Calculated properties

Crystal  Space group  Case  Theory  Result
intermetallic Cr2Al  P-3m1  spiral order, spins rotating in 120° steps  LDA  cell volume per atom 11.7 A^3/atom
strontium copper arsenide (SrCuAs)  P4/nmm  -  GGA-PBEsol  ρ 5.884 g/cm^3; average nearest-neighbour interatomic distance 2.733 Å; a-axis lattice constant 4.291 Å; lattice constant c 6.932 Å; avg. NN distance at the As site (4 neighbors) 2.570 Å
ZrTiPt2Si2  P-4m2  -  N12  incompressibility 174 GPa
Sr2N2S  C2/c  -  PET-OMat-S (machine-learned potential)  incompressibility 47 GPa